When AlF3 (R-3c) is measured, the band gap is 11.0 eV (approximate value). When aluminum fluoride (AlF₃) [P6₃22] is calculated with r²SCAN, the computed direct band gap is 9.18 eV. We ran PBE on LiSi₂BO₆ [C2] and found that its computed direct band gap is 5.90 eV. We ran HSE06 on LiPrW2O8 [P-1] (remark: 4f levels left out) and found that its computed direct band gap is 5.24 eV. We ran r²SCAN on lithium magnesium iron fluoride (LiMgFeF₆) [P3̄1c] and found that its computed direct band gap is 3.09 eV. We ran HSE06 on barium zirconium oxide (Ba₃Zr₄O₁₁) [Cmmm] and found that its computed direct band gap is 4.78 eV. When manganese palladium fluoride (MnPd₂F₆) [Pbca] is calculated with r2SCAN+U, the computed direct band gap is 1.16 eV. When lithium barium arsenide (Li₄Ba₃As₄) [Immm] is calculated with HSE06, the computed direct band gap is 0.66 eV, the mass per unit volume is 4.62 g/cc and the E_hull (compound itself excluded from the hull) is -4 meV per atom. We ran HSE06 on half-Heusler SnAlLi and found that its computed direct band gap is 1.71 eV. We ran HSE06 on rubidium magnesium palladium fluoride (Rb₂MgPdF₆) [I4/mmm] and found that its computed direct band gap is 3.54 eV. When NbIBr₃ [Immm] is calculated with HSE06, the computed direct band gap is 1.81 eV. Measurements on Sb2O3 (orthorhombic, Pccn) find an optical gap of 3.3 eV. We ran HSE06 on Sb2O3 [Cmc21] and found that its computed direct band gap is 3.93 eV. We ran HSE06 on cesium silver phosphide (CsAg₂P) [I4₁/amd] and found that its computed direct band gap is 2.00 eV, its mass per unit volume is 4.58 g/cc and its E_hull (compound itself excluded from the hull) is 43 meV per atom.